Computed values

Calculations on Hf4SiGe3 [Pm] with SCAN yield a density of states within about 0.4 eV of the Fermi energy of 0.266 states/eV per atom. With BEEF-vdW, we obtain for NbV3Pd8 [C2/m, monoclinic] a density of states within about 0.4 eV of the Fermi energy of 0.879 states/eV per atom.